First-principles data

Crystal	Space group	Case	Functional	Remark	Result
W2Si	P-3m1	-	HISS+SOC	-	calculated band-gap energy 0.00 eV
Al6 Ti1	C2/m, no. 12	-	r2SCAN	-	electron-phonon coupling strength λ 0.699; average distance an electron travels between collisions at room temperature 4.550 nm
Al4 Sc1 Y1	F-43m, no. 216	-	SOGGA	without LO-TO splitting	highest Γ-point phonon frequency 440 1/cm
C4F12P2	P-1	at 1.5 GPa	rVV10	without LO-TO splitting	highest Γ-point phonon frequency 1124 1/cm
C6 Si2 V1 W3	P3m1, no. 156	-	r2SCAN+SOC	-	DOS near E<sub>F</sub> (about ±0.4 eV) 0.464 states/eV per atom
Sc2Cd2C	R-3m	-	vdW-DF2	doubtful: it includes the strain energy of another functional's geometry	ΔE<sub>f</sub> -0.41 eV atom⁻¹
MoRu2Ni	P-6m2	at 1.5 GPa	r2SCAN	-	V/N 13.4 Å^3/atom
Zn3Al2O6	R3m	-	r2SCAN+rVV10	-	hole effective mass (harmonic mean over directions) 1.382 mₑ
Ag1 F5 Rb2	P4/mmm, no. 123	-	r2SCAN	-	D<sub>calc</sub> 3.953 g/cm^3; mean distance to the closest neighbouring atom 2.270 angstrom; a 5.980 angstrom; c 4.391 angstrom; average nearest-neighbor distance at the 6-coordinate Ag site 2.063 angstrom
trigold nitride (Au<sub>3</sub>N)	Pm-3m, no. 221	-	PBEsol	doubtful: the gap is so narrow that the bands may be inverted	average electron effective mass 0.35 mₑ
ScZrRuCo	P4mm	-1.2% biaxial strain in the (100) plane	HSE06	-	calculated band-gap energy 0.00 eV
Pb5SSe3Te	I4mm	-0.75% uniaxial strain along [001]	HSE06	without LO-TO splitting	highest Γ-point phonon frequency 203 1/cm
Ag3AuTe2	R32	-	PBEsol	-	hole effective mass (harmonic mean over directions) 0.644 mₑ; C<sub>11</sub> 81.17 GPa; C<sub>12</sub> 65.21 GPa; C<sub>13</sub> 19.59 GPa; C<sub>33</sub> 77.29 GPa
C2 N2 Ta1 V3	P3m1, no. 156	-	PBEsol	-	lowest Γ-point phonon frequency excluding acoustic modes (imaginary reported as negative) 130.7 1/cm; ρ<sub>ph</sub>(300 K) in the ab plane 58.17 μΩ cm; phonon-limited electrical resistivity ρ<sub>c</sub> at room temperature 107.1 μΩ cm; electron-phonon coupling strength λ 0.721; average distance an electron travels between collisions at room temperature 1.808 nm
As1 F1 La1 Pt1	P4/nmm, no. 129	-	r2SCAN+SOC	-	calculated band-gap energy 0.00 eV
ordered Sn<sub>0.125</sub>Ge<sub>0.625</sub>Si<sub>0.25</sub>	Cmm2, no. 35	(001) in-plane biaxial strain of +3%	PBEsol	without LO-TO splitting	highest Γ-point phonon frequency 358 1/cm